Calculations on Ga3PBiSb in P3m1 with DFT (PBEsol) yield a crystal density of 5.935 g cm⁻³, an average nearest-neighbour interatomic distance of 2.521 Å, a cell length a of 4.213 Å, a lattice parameter c of 10.39 Å and an average distance from the Bi site to its 4 nearest neighbors of 2.681 Å. Calculations on KAlHf2O6 in Amm2 with DFT (r2SCAN) yield a crystal density of 6.265 g cm⁻³, an average nearest-neighbour interatomic distance of 2.017 Å, a cell length a of 7.916 Å, a b of 5.608 Å, a lattice parameter c of 6.198 Å and an average distance from the Al site to its 5 nearest neighbors of 1.934 Å. Calculations on As3Ga5In3N5 in No. 6 with DFT (PBEsol) yield a crystal density of 6.034 g cm⁻³, an average nearest-neighbour interatomic distance of 1.990 Å, a cell length a of 7.594 Å, a b of 3.421 Å, a lattice parameter c of 10.46 Å and a lattice parameter β (conventional cell) of 90.34 °. With DFT (PBEsol), we obtain for BiInNa in No. 1 a crystal density of 6.070 g cm⁻³, an average nearest-neighbour interatomic distance of 3.017 Å, a cell length a of 4.651 Å, a b of 5.912 Å, a lattice parameter c of 7.620 Å and a first-shell ⟨d⟩ at the Bi site of 3.205 Å.